Within DFT (PBEsol), Ca₂Zn₃O₅ in No. 160 is found to have a me* of 0.25 m0.
Within r²SCAN+D3(BJ)-ATM, Al4Te3S in Cm (remark: doubtful) is found to have a me* of 0.38 m0.